Simulation summary

Formula & Symmetry & Case & Theory & Remark & Result \\
\hline
Be & P63/mmc & slip by 1/3[-1-123] on (11-22) & LDA on r²SCAN geometries & not checked against measurements & unstable stacking energy, atoms relaxed laterally as well as along the fault normal 1958 mJ/m² \\
Mo (110), bare & - & reaction MoO2Cl2 → MoO2Cl2* (between the inhibitors) at a full inhibitor layer of hexafluoroacetylacetone (enol) (bound by Hhfac → C5HO2F6* + ½ H2; 2.6 per nm²), simulation cell cross-section 1.54 nm² & optB88-vdW//r²SCAN+rVV10 & not checked against measurements; the inhibitors move aside, over an unknown barrier & reaction energy from the separated reactants to the adsorbed products -1.81 eV \\
gaseous CrOCl2 & - & - & ωB97M-V//ωB97X-D3(BJ) & - & ground-state multiplicity 3 \\
clean Si(001)-2×1 & - & band of the symmetric C-H stretch of CH3 bonded to Si (one mode per cell) at the reacting site after the step SiH3CH3(g) → SiH2CH3* + H* (at the two atoms of one dimer (bare Si and bare Si)), 2.4 nm² cell & DFT (PBEsol) & the product may have lower forms & band position (harmonic approximation) 2953 cm^-1 \\
N adlayer on the Ir(111) surface & - & cell cross-section 1.03 nm^2 & rev-vdW-DF2 & - & E_f per adsorbate at 1.0 nm⁻² (average, referenced to N2(g)) -0.35 eV; E_f per adsorbate at 3.9 nm⁻² (average, referenced to N2(g)) -0.24 eV; E_f per adsorbate at 5.8 nm⁻² (average, referenced to N2(g)) -0.06 eV; E_f per adsorbate at 7.8 nm⁻² (average, referenced to N2(g)) 0.15 eV; E_f per adsorbate at 9.7 nm⁻² (average, referenced to N2(g)) 0.36 eV; E_f per adsorbate at 11.6 nm⁻² (average, referenced to N2(g)) 0.55 eV \\
SiH2Cl(ads) → SiH2(ads) + Cl(ads) on Si-terminated tetragonal WSi2(112) & - & - & harmonic transition-state theory on optB88-vdW//rev-vdW-DF2 & the same calculation in rev-vdW-DF2 missed its lab check on barriers & lg(k_fwd/s⁻¹) at 200 °C 6.2; lg(k_fwd/s⁻¹) at 300 °C 7.2; lg(k_fwd/s⁻¹) at 400 °C 8.0; log₁₀(k_−1/s⁻¹), reverse step, per site with θ = 1 for each reacting adsorbate, T = 300 °C 3.7 \\
gas-phase dissociative ionization e⁻ + Mg(OH)(OiPr) → Mg(OH)⁺ + OiPr + 2 e⁻ & - & - & CCSD(T)//ωB97X-D3(BJ) & not checked against measurements & thermochemical threshold Eth(0 K) 11.64 eV \\
splitting of chemisorbed CF2CCHC(CF2)O into adsorbed CFCCHC(CF2)O and a fluorine adatom on Al-terminated θ-CuAl2(001) & - & - & harmonic transition-state theory on RPBE//rev-vdW-DF2 & - & lg(k_fwd/s⁻¹) at 200 °C 10.7; lg(k_fwd/s⁻¹) at 300 °C 11.0; lg(k_fwd/s⁻¹) at 400 °C 11.3; log₁₀(k_−1/s⁻¹), reverse step, per site with θ = 1 for each reacting adsorbate, T = 300 °C -6.5 \\
amorphous InGaZnO4 & - & O atom (bonded to 1 In, 1 Ga and 2 Zn; 2.78 Å from the defect) at an O vacancy holding one H (charge -1; as H on metal; the missing O was bonded to 1 In and 3 Zn; nearest metals In at 1.4 Å, Zn at 2.2 Å, Zn at 2.4 Å, Zn at 3.0 Å and In at 3.2 Å) & LAK on r²SCAN geometries & such values missed their lab check; a learned potential made the glass; metals trap two of the electrons, and in HSE06 such forms are almost never as stable as charge +1; includes a lasting rearrangement of the glass & nuclear quadrupole coupling constant C_Q of ¹⁷O 3.44 MHz \\
amorphous GaZnO_x (Ga/Zn = 1/5) & - & Zn atom (neighbours O at 1.95, 1.95 and 1.98 Å; nearest metal Zn at 2.65 Å; 1.37 Å from the defect) with the most spin in its sphere at an O vacancy (charge +1; the missing O was bonded to 1 Ga and 3 Zn; nearest metals Zn at 1.4 Å, Zn at 2.1 Å, Zn at 2.2 Å, Ga at 2.3 Å and Zn at 3.4 Å) & HSE06 on r²SCAN geometries & not checked against measurements; a learned potential made the glass; the isotropic part lacks core polarization; this form is never the stable one in HSE06 & contact hyperfine coupling to the Zn-67 nucleus 320 MHz; smallest-magnitude principal value of the ⁶⁷Zn hyperfine tensor 306 MHz; intermediate-magnitude principal value of the ⁶⁷Zn hyperfine tensor 309 MHz; principal value of A(⁶⁷Zn) with the largest magnitude 345 MHz \\
nickel monoaluminide & Pm-3m, no. 221 & freestanding 0.61-nm-thick (110)-oriented thin film, 3-atomic-layer slab, ordered H adsorption on the top side at a coverage of 8.6 × 10¹⁴ atoms/cm² & r2SCAN meta-GGA & - & z(H) − z(highest film atom) 0.88 Å; closest contact distance from adsorbed hydrogen to any nickel atom 1.70 Å \\
[CoF2(OH)(H2O)3](aq) & - & S = 0 state in an octahedral environment & B3LYP-D4/C-PCM with no outer waters & a closed shell was kept, though an open one is lower & highest normal-mode frequency (harmonic) 3798 cm^-1 \\